Calculated properties

Crystal & Symmetry & Functional & Result \\
\hline
SrZn2SnGe & I4mm & r²SCAN & plasma frequency 3.73 eV; rms Fermi velocity 7.68 ×10⁵ m/s; resistivity times mean free path 29.2 ×10⁻¹⁶ Ω m²; lowest plasma frequency 2.87 eV; highest plasma frequency 4.10 eV; resistivity times mean free path along best axis 25.6 ×10⁻¹⁶ Ω m² \\
Sr$_2$Cu$_5$Ge$_3$ & Ibam, No. 72 & r²SCAN & plasma frequency 3.27 eV; rms Fermi velocity 4.46 ×10⁵ m/s; resistivity times mean free path 22.2 ×10⁻¹⁶ Ω m²; lowest plasma frequency 3.08 eV; highest plasma frequency 3.59 eV; resistivity times mean free path along best axis 17.9 ×10⁻¹⁶ Ω m² \\
Mg$_3$RhIn$_3$ & C2/m, No. 12 & r²SCAN & plasma frequency 4.46 eV; rms Fermi velocity 7.08 ×10⁵ m/s; resistivity times mean free path 19.4 ×10⁻¹⁶ Ω m²; lowest plasma frequency 3.55 eV; highest plasma frequency 5.13 eV; resistivity times mean free path along best axis 15.2 ×10⁻¹⁶ Ω m² \\
Cr$_2$Ni$_9$Al & P4/mmm, No. 123 & r²SCAN & plasma frequency 3.02 eV; rms Fermi velocity 1.99 ×10⁵ m/s; resistivity times mean free path 13.7 ×10⁻¹⁶ Ω m²; lowest plasma frequency 2.42 eV; highest plasma frequency 3.28 eV; resistivity times mean free path along best axis 11.3 ×10⁻¹⁶ Ω m² \\
VFe$_3$Ni$_4$ & I4/mmm, No. 139 & r²SCAN & plasma frequency 4.65 eV; rms Fermi velocity 4.27 ×10⁵ m/s; resistivity times mean free path 10.5 ×10⁻¹⁶ Ω m²; lowest plasma frequency 3.57 eV; highest plasma frequency 5.10 eV; resistivity times mean free path along best axis 8.81 ×10⁻¹⁶ Ω m² \\
Sr$_2$Pd$_2$Ga & Immm, No. 71 & r²SCAN & plasma frequency 3.84 eV; rms Fermi velocity 5.65 ×10⁵ m/s; resistivity times mean free path 21.9 ×10⁻¹⁶ Ω m²; lowest plasma frequency 1.73 eV; highest plasma frequency 5.58 eV; resistivity times mean free path along best axis 11.4 ×10⁻¹⁶ Ω m² \\
Zr$_4$GeN$_2$ & Cmcm, No. 63 & r²SCAN & plasma frequency 2.98 eV; rms Fermi velocity 3.66 ×10⁵ m/s; resistivity times mean free path 21.9 ×10⁻¹⁶ Ω m²; lowest plasma frequency 2.33 eV; highest plasma frequency 3.72 eV; resistivity times mean free path along best axis 14.8 ×10⁻¹⁶ Ω m² \\
Pt$_5$Cu$_2$Sn & Pbam, No. 55 & r²SCAN & plasma frequency 3.93 eV; rms Fermi velocity 3.76 ×10⁵ m/s; resistivity times mean free path 13.6 ×10⁻¹⁶ Ω m²; lowest plasma frequency 3.52 eV; highest plasma frequency 4.34 eV; resistivity times mean free path along best axis 12.9 ×10⁻¹⁶ Ω m² \\
Hf$_2$TiCu$_2$Zn$_5$ & P4/mbm, No. 127 & r²SCAN & plasma frequency 2.27 eV; rms Fermi velocity 2.98 ×10⁵ m/s; resistivity times mean free path 29.8 ×10⁻¹⁶ Ω m²; lowest plasma frequency 2.02 eV; highest plasma frequency 2.69 eV; resistivity times mean free path along best axis 21.8 ×10⁻¹⁶ Ω m² \\
LaZn$_2$Al$_3$ & C2/m, No. 12 & r²SCAN & plasma frequency 3.50 eV; rms Fermi velocity 5.46 ×10⁵ m/s; resistivity times mean free path 23.9 ×10⁻¹⁶ Ω m²; lowest plasma frequency 2.45 eV; highest plasma frequency 4.22 eV; resistivity times mean free path along best axis 17.5 ×10⁻¹⁶ Ω m² \\
ScZr$_8$ & I4/mmm, No. 139 & r²SCAN & plasma frequency 4.51 eV; rms Fermi velocity 3.48 ×10⁵ m/s; resistivity times mean free path 9.19 ×10⁻¹⁶ Ω m²; lowest plasma frequency 4.37 eV; highest plasma frequency 4.79 eV; resistivity times mean free path along best axis 8.33 ×10⁻¹⁶ Ω m² \\
Ag$_7$In$_2$Sn$_2$ & C2/m, No. 12 & r²SCAN & plasma frequency 5.76 eV; rms Fermi velocity 9.01 ×10⁵ m/s; resistivity times mean free path 14.1 ×10⁻¹⁶ Ω m²; lowest plasma frequency 5.34 eV; highest plasma frequency 6.39 eV; resistivity times mean free path along best axis 11.9 ×10⁻¹⁶ Ω m² \\
Mg$_5$Ga$_3$ & Fmmm, No. 69 & r²SCAN & plasma frequency 7.38 eV; rms Fermi velocity 10.8 ×10⁵ m/s; resistivity times mean free path 10.4 ×10⁻¹⁶ Ω m²; lowest plasma frequency 6.80 eV; highest plasma frequency 7.79 eV; resistivity times mean free path along best axis 9.72 ×10⁻¹⁶ Ω m² \\
MgHf$_2$Al$_3$ & P6$_3$/mmc, No. 194 & r²SCAN & plasma frequency 3.01 eV; rms Fermi velocity 3.52 ×10⁵ m/s; resistivity times mean free path 21.2 ×10⁻¹⁶ Ω m²; lowest plasma frequency 2.95 eV; highest plasma frequency 3.03 eV; resistivity times mean free path along best axis 20.9 ×10⁻¹⁶ Ω m² \\
Ti$_2$Nb$_4$Si$_3$C$_3$ & C2/c, No. 15 & r²SCAN & plasma frequency 4.00 eV; rms Fermi velocity 4.15 ×10⁵ m/s; resistivity times mean free path 14.8 ×10⁻¹⁶ Ω m²; lowest plasma frequency 3.16 eV; highest plasma frequency 4.40 eV; resistivity times mean free path along best axis 12.8 ×10⁻¹⁶ Ω m² \\
Pd$_3$Al$_7$ & Im$\bar{3}$m, No. 229 & r²SCAN & plasma frequency 4.55 eV; rms Fermi velocity 7.10 ×10⁵ m/s; resistivity times mean free path 18.3 ×10⁻¹⁶ Ω m² \\